Computed values

PBE run on ordered In0.75Ga0.25P [#215] finished: Voigt–Reuss–Hill shear modulus = 34.45 GPa, E_VRH = 87.43 GPa, single-crystal elastic constant C11 = 94.27 GPa, single-crystal elastic constant C12 = 47.44 GPa, single-crystal elastic constant C44 = 44.63 GPa
WC run on Ti4Sn2CN [#164] finished: average volume per atom = 14.5 Å³/atom